Simulation summary

crystal, symmetry, case, functional, remark, result
corundum-type Ga₂O₃, -, "point defect Na_Ga, charge state -2, free-carrier scattering neglected, defect concentration 1 × 10²⁰ cm⁻³, directionally averaged", HSE06 (partly with r2SCAN force constants) + T-matrix and Boltzmann transport, the same calculation in r2SCAN missed its lab check on dopants that give free carriers, lattice thermal conductivity at 300 K (with only the defect's mass change) 14.4 W/(m K)
the gas-phase reaction In(Me-amd)3 → In(Me-amd)2 + Me-amd, -, "Me-amd: N,N'-dimethylacetamidinato", r2SCAN-D4//PBE0-D3(BJ), not checked against measurements, bond dissociation enthalpy at 298 K 300.4 kJ/mol
P/Ir(111) adlayer system with atomic P, -, periodic surface cell of 1.03 square nanometres, RPBE//rev-vdW-DF2, -, "mean formation energy per adsorbate (13.6 per nm², against PH3(g) and H2(g)) -0.72 eV; mean formation energy per adsorbate (15.5 per nm², against PH3(g) and H2(g)) -0.51 eV; mean formation energy per adsorbate (17.4 per nm², against PH3(g) and H2(g)) -0.32 eV"
MoNCl₃(ad) → MoNCl₂(ad) + Cl(ad) on β-Mo₂N(001) (Mo/N-terminated), -, -, optB88-vdW//rev-vdW-DF2, the same calculation in rev-vdW-DF2 missed its lab check, activation barrier from the adsorbed reactant 0.18 eV
gaseous BBr3(SMe2), -, name: tribromo(dimethyl sulfide)boron, CCSD(T)//ωB97X-D3(BJ), not checked against measurements, vertical ionization energy 9.56 eV; adiabatic electron affinity (the anion is in loosely held pieces) 1.03 eV; anion vertical detachment energy (the anion is in loosely held pieces) 4.56 eV
"polar orthorhombic (Pca2_1) ZrO₂, Si on 6.25% of cation sites, uncompensated O vacancies on 1.56% of O sites", -, "fully relaxed, single Zr₃₀Si₂O₆₃ SQS", r2SCAN+rVV10, -, volume per cation site 33.65 Å³; mean polar displacement of the anions from their fluorite sites 0.240 Å
C, No. 227, "under uniaxial tension along [110], all other stress components relaxed", r2SCAN meta-GGA, -, true tensile stress (at 15% tensile strain) 106.9 GPa; true tensile stress (at 17.5% tensile strain) 113.7 GPa
"H-passivated Si(111) slab, one H per top Si atom, with 3.5 HF per square nanometre adsorbed on it", -, "removal of one surface atom as SiF3(g), in-plane supercell area: 1.15 nm2", HSE06//r2SCAN+rVV10, "not checked against measurements; a rebuilt layer, which a real surface needn't reach; an upper bound", "removal energy (at the easiest site found, with any ligands taken from the surface) 3.11 eV"